Simulation summary

r²SCAN gives substitutional Cs on the Rb site (Cs_Rb) in tetragonal RbK4CuO2Se in P4/mmm (1 out of 4) a substitution energy E_sub of 0.13 eV.

DFT-LDA gives a neutral Al monovacancy (V_Al) in orthorhombic ordered In0.5Al0.5S in Pnma (periodic cell with 32 atoms) (remark: doubtful) a total magnetization of the cell of 0.000 μB and a largest local spin magnetic moment μ_spin of 0.000 μB.

HSE gives a neutral Ge vacancy in SrRuGe3 in P63/mmc (30-atom cell) (remark: doubtful: the average over energy may be far from the value at the Fermi level itself, and can even change the other way) a D(E) averaged from about 0.4 eV below to about 0.4 eV above EF of 0.249 states/eV per atom.

HSE gives cupric molybdate-III (001) in P-1 (5.8 Å thin film) (remark: not the ground state; doubtful: two programs disagree under PBEsol) a largest local spin magnetic moment μ_spin of 0.787 μB.

r2SCAN+rVV10 gives substitutional Zn on the Ge site (Zn_Ge) in orthorhombic copper metagermanate (1 out of 8) (remark: not the ground state) a total magnetization of the cell of 6 μB and a largest local spin magnetic moment μ_spin of 0.685 μB.

MN15-L predicts that a neutral Ge monovacancy (V_Ge) in trigonal PdAl6Ge2 in P31m (periodic cell with 27 atoms) has a D(E) averaged from about 0.4 eV below to about 0.4 eV above EF of 0.268 states/eV per atom.

r²SCAN predicts that tetragonal ruthenium monoboride (110) in I41md (9.0 Å thin film) has an average distance from each atom to its closest neighbor of 2.002 angstrom, a slab thickness d between the centres of the outermost atoms of 7.866 angstrom and a closest atom–atom distance of 1.737 angstrom.

HSE predicts that tetragonal Cd2SnGeAs4 (100) in I-42m (5.9 Å thin film) has a calculated band gap Eg of 0.87 eV.

HSE predicts that substitutional In on the Al site (In_Al) (site 1 of 3) in monoclinic Al3B3P4As2 in Cm (1 out of 6) has a substitution energy E_sub of 1.44 eV.

r²SCAN predicts that tetragonal Hf5Zn3 (110) in P4/mmm (6.8 Å thin film) has a surface formation energy of 2.01 J m-2.

vdW-DF-cx gives substitutional Cu on the Bi site (Cu_Bi) in rhombohedral BiAlO3 (1 out of 8) a total magnetization of the cell of 2 μB and a largest local spin magnetic moment μ_spin of 0.744 μB.

GGA-PBEsol gives trigonal HfZr4MoN6 in P3m1 a D(E) averaged from about 0.4 eV below to about 0.4 eV above EF of 0.402 states/eV per atom.

HSE gives tetragonal Ni2CuAl3 (110) in P4/mmm (8.2 Å thin film) a calculated band gap Eg of 0.00 eV.

BLYP gives a neutral Zn monovacancy (V_Zn) (site 1 of 2) in monoclinic Mg3Cd2Zn2O7 in Cm (42-atom supercell, referenced to the pure elements) (remark: doubtful: it includes the strain energy of another functional's geometry) a defect formation energy of 5.76 eV.

r²SCAN predicts that a neutral La monovacancy (V_La) (14-fold site) in trigonal La9In3C2 in P-3m1 (periodic cell with 28 atoms) has a D(E) averaged from about 0.4 eV below to about 0.4 eV above EF of 0.761 states/eV per atom.

r²SCAN gives CsRbCu2F6 in I422 a ρ of 4.978 g cm⁻³, an average distance from each atom to its closest neighbor of 2.099 angstrom, a unit-cell edge length c of 7.840 angstrom, an average distance from Cs to its 12 nearest neighbors of 3.026 angstrom and an average distance from Rb to its 12 nearest neighbors of 3.026 angstrom.